First-principles data

Calculations on v<sub>Al</sub><sup>0</sup> in LaAg<sub>2</sub>Al<sub>3</sub> (P6/mmm, no. 191) with r2SCAN yield a vacancy-induced change in total magnetic moment of 0.00 Bohr magnetons.